r2SCAN meta-GGA predicts that ordered Sn0.25Ge0.25Si0.5O2 [C2] (remark: doubtful: it includes the strain energy of another functional's geometry) has a mixing energy relative to SnSiO4 and GeSiO4 in the C2221 structure of 0.707 meV atom⁻¹.